{"compound": "Ga2Te5(100) with a HfRu(111) overlayer", "method": "r2SCAN+rVV10 with HSE06 band edges", "remark": "this method failed a lab check: a barrier's change between two metals on one substrate", "ΦBn [eV]": 1.13, "ΦBp [eV]": 0.369}
{"compound": "Fm-3m Co2FeSi(100) on Fm-3m Al(100), fit 2", "method": "r2SCAN+rVV10", "ideal work of separation [J/m2]": 5.42, "d_min (film–substrate) [Å]": 2.48, "work function of the film minus that of the substrate [eV]": 0.0123}
{"compound": "BaSnS3", "space_group": "Pnma, orthorhombic", "method": "an estimate of the branch point (r2SCAN+rVV10)", "E_CNL − EV [eV]": 1.14}
{"compound": "ZrTaC2", "space_group": "R-3m, rhombohedral", "method": "DFT-r2SCAN", "net magnetic moment μ [μB/atom]": 0.00}